DFT results

compound  case  method  remark  long-range migration barrier from the lowest-energy site, charge state +1 [eV]
hydrogen interstitial (H_i) in amorphous In-Mg oxide with In:Mg = 5:1  mean over samples  hybrid DFT (HSE06)  a learned potential made the glass; the activation energy is too high, to judge by measurements on In-Ga-Zn oxides  1.30
hydrogen interstitial (H_i) in amorphous In-Hf oxide with In:Hf = 5:1  155-atom sample no. 5  hybrid DFT (HSE06)  a learned potential made the glass; the activation energy is too high, to judge by measurements on In-Ga-Zn oxides  1.19